Calculated properties

According to HSE06, Al3NiRh (P3m1) has a ΔEf of -0.84 eV/atom.

At the mBEEF level, Ag2InAsS4 (Aem2) (remark: doubtful) shows a harmonic average of the effective mass of holes over crystal directions of 2.018 m0.

At the r2SCAN+rVV10 level, Au5 Fe1 Mn1 Pt1 (Pmm2) shows a density of states N(E) averaged over approximately EF ± 0.2 eV of 0.425 states/eV per atom, a spin polarization around the Fermi energy of -33.11 % and a max. atomic spin moment ms of 4.184 Bohr magnetons.

At the HSE06 level, ZnAc2O4 (I4/mmm) (-0.5% biaxial strain in the (001) plane) shows a unit-cell parameter a of 3.940 Å, a cell parameter along the c axis of 13.28 Å, a calculated density of 9.395 g/cm³, a mean nearest-neighbour distance of 2.224 Å, a shortest bond length from O to its first coordination sphere of 1.970 Å and a maximum distance from O to its first-shell neighbors of 2.459 Å.

According to optB88-vdW, HfTiVTe6 (P3m1) has a density of states N(E) averaged over approximately EF ± 0.2 eV of 0.550 states/eV per atom, a spin polarization around the Fermi energy of 41.43 % and a max. atomic spin moment ms of 1.588 Bohr magnetons.

At the AM05 level, Mo1 N3 Ti2 (Immm) shows a calculated band gap of 0.00 eV.

At the r2SCAN+rVV10 level, B4 Ru1 U1 (Cmmm) (+2% strain applied along the [001] axis) shows a density of states N(E) averaged over approximately EF ± 0.4 eV of 0.842 states/eV per atom, an energy difference ΔE with respect to the unstrained lattice of 4.604 meV/atom and a tension-positive uniaxial stress of 7.118 GPa.

At the PET-OMat-S (machine-learned potential) level, NaSbTe2 (R3m) (remark: without LO-TO splitting) shows a highest phonon wavenumber at q = 0 (without LO–TO splitting) of 163 cm-1.